Formula  Space group  System  Functional  Density of states N(E) averaged over approximately E_F ± 0.4 eV [states/eV per atom]
orthorhombic Mg2Ag5Cu  Pbam  neutral silver antisite on the magnesium site (Ag_{Mg}), 32-atom cell  DFT-PBEsol  0.284
orthorhombic Ru3NiAl6  Amm2  neutral vacancy on the ruthenium sublattice (V_{Ru}) (next to 9 Al, 1 Ni and 4 Ru), 30-atom cell  DFT (r2SCAN)  0.347